Simulation summary

Calculations on a surface Ru atom (bonded to 9 Ru, and to O of the adsorbate; 1.2 Å below the adsorbate-free surface's top heavy atom) beside intact adsorbed EtCOOH on Ru(0001) with a quarter monolayer of atomic oxygen adsorbed at hcp hollows in a (2×2) arrangement (adsorbed at an areal density of 0.99/nm²) with r2SCAN on r2SCAN+rVV10 geometries yield a Bader charge of Ru (ground state) of 0.19 e and a Bader charge of Ru (with the core hole, counting its charge) of -0.12 e.
Calculations on a surface Ru atom (bonded to 6 Al and 4 Ru, and to 2 C of the adsorbate; 0.2 Å above the adsorbate-free surface's top heavy atom) beside reacted MgCp2 (split into C5H5Mg (on Al and Ru) and C5H5 (on Ru)) on pristine RuAl(110) (adsorbed at an areal density of 1.00/nm²) with r2SCAN on r2SCAN+rVV10 geometries (remark: other products may be lower) yield a Bader charge of Ru (ground state) of -1.39 e and a Bader charge of Ru (with the core hole, counting its charge) of -1.31 e.